First-principles data

r2SCAN+rVV10 with HSE06 band edges gives a mercury-on-silver antisite in AgHg2AlTe4 in I-42m, #121 a transition level above valence band (+1/0) of 0.96 eV and a transition level below conduction band (+1/0) of 0.00 eV.

HSE06 hybrid DFT predicts that Nb on Mo's site in 3R-MoSe2 in R3m has a transition level above valence band (0/-1) of 0.08 eV and a transition level below conduction band (0/-1) of 1.33 eV.

r2SCAN meta-GGA gives the (100) surface of rock-salt TmAs in Fm-3m (ending in TmAs over TmAs) an outer atoms move out from slab middle (Tm) of -0.11 Å and an outer atoms move out from slab middle (As) of 0.07 Å.

r2SCAN with HSE06 band edges gives terbium substituting for calcium in CaCu2S2 in P-3m1, #164 (remark: further charges may be stable) a unpaired electrons outside 4f shells (charge +1) of 0.00 and a unpaired electrons outside 4f shells (charge 0) of 1.

HSE06 hybrid DFT gives an interstitial hydrogen atom in tetragonal zircon BiVO4 in I4_1/amd, #141 (remark: further charges may be stable) a transition level above valence band (+1/0) of 2.59 eV and a transition level below conduction band (+1/0) of 1.15 eV.

r2SCAN with HSE06 band edges predicts that interstitial Ga in GaAl7O12 in R-3 has a zero phonon line (hole capture at charge -1) of 5.42 eV, a relaxation energy (hole capture at charge -1) of 1.09 eV, a mean phonon energy (hole capture at charge -1) of 75 meV, a lower bound on the Huang Rhys factor (hole capture at charge -1) of 14.5, a classical barrier to nonradiative capture (hole capture at charge -1) of 4.33 eV and an emission peak if radiative (hole capture at charge -1) of 4.34 eV.

r2SCAN with HSE06 band edges predicts that chlorine substituting for oxygen in antipolar orthorhombic ZrO2 (site 8c at 0.13 0.71 0.37) (remark: further charges may be stable) has an emission width at 300 K (hole capture at charge 0) of 0.57 eV.

r2SCAN with HSE06 band edges predicts that sulfur substituting for phosphorus in BaSi7P10 in P1, #1 (site 1a at 0.54 0.17 0.91, in the growth that favours it most) has a formation energy with Fermi level in mid gap of 0.12 eV.